formula, space group, system, theory, remark, result
InBNP, Cm, -, PBEsol, -, volume per atom 15.6 A^3/atom
NbMoC2, No. 189, -, OFR2, -, computed band gap 0.00 eV
IrPt3 (100) surface, No. 129, thickness t = 6.9 Å, PBEsol, -, mean distance to the closest neighbouring atom 2.618 angstrom; film thickness (nucleus to nucleus) 5.364 angstrom; min. internuclear distance 2.573 angstrom
ScFe4P2 (001) surface, No. 136, thickness t = 3.5 Å, PBEsol, -, specific surface energy 2.74 J m-2
InAlGaBP4, No. 6, -, HSE06, -, density 3.729 g/cm³; mean distance to the closest neighbouring atom 2.197 angstrom; length of lattice vector a 6.562 angstrom; b 3.768 angstrom; lattice parameter c 6.601 angstrom; cell angle beta (conventional cell) 109.1 deg
Pd12In3Sn, No. 123, "Ge-on-In substitution (Ge_In) (site 1 of 2), 1-in-6 replacement", r2SCAN, -, length of lattice vector a 3.999 angstrom; lattice parameter c 15.86 angstrom; mean distance between the dopant and its 12 nearest neighbours 2.775 angstrom; volumetric strain based on volume per atom -0.928 %
Mg2C, Fm-3m, "(111) surface, 12.5 Å film", SCAN, -, electron affinity 2.10 eV
YAgSe2, P-3m1, -, PBEsol, -, volume per atom 22.9 A^3/atom
SnSi4C2Ge3, Imm2, "(100) surface, 7.0 Å film", PBEsol, -, electron affinity 4.42 eV
Ag7AuSn, Imm2, -, r2SCAN, -, density 11.00 g/cm³; mean distance to the closest neighbouring atom 2.895 angstrom; length of lattice vector a 4.132 angstrom; b 8.874 angstrom; lattice parameter c 8.814 angstrom; average distance between Au and its 12 nearest neighbours 2.930 angstrom
La2MnIr3, R-3m, "Ru substituting for Ir, 1 in 12", HSE06, doubtful: it includes the strain energy of another functional's geometry, ΔE_sub 1.03 eV
Sr2Ca, I4/mmm, "(110) surface, 5.8 Å film", r2SCAN+D4, -, E_vac − E_F 2.45 eV